Calculated properties

Formula	Symmetry	Case	Method	Largest shift of a host atom [Å]
triclinic C5 Ta1 Ti5	P$\bar{1}$	neutral tantalum interstitial, 33 atoms per supercell	r²SCAN	1.083